Hf<sub>2</sub>CO (R-3m) was studied in MACE-MPA-0 (machine-learned potential), where its shear modulus (Hill average) equals 110.1 GPa, its Young's modulus (Hill average) equals 281.8 GPa, its elastic constant C11 equals 381.4 GPa, its elastic constant C12 equals 145.1 GPa, its elastic constant C13 equals 119.9 GPa and its elastic constant C33 equals 385.6 GPa.
Experiment gives SiC (cubic, F-43m) a smallest direct gap of 6.0 eV (300 K). Within DFT-HSE06, 4H-SiC is found to have a calculated smallest direct gap of 4.423 eV.
Te substituting for I (site 2 of 2) in β-BiI (C2/m) (1 in 12) was studied in MACE-MPA-0+D3(BJ) (machine-learned potential), where its substitution energy equals 0.81 eV.
The (100) surface of HfZrO4 (Pmmn) (3.5 Å film) was studied in PBE0@PBE, where its calculated smallest direct gap equals 6.310 eV.